Calculated properties

PBEsol predicts that tetragonal BaAl2HfO6 in P4/mmm (pressurized to 20 GPa) has a mean atomic volume of 10 Å^3/atom.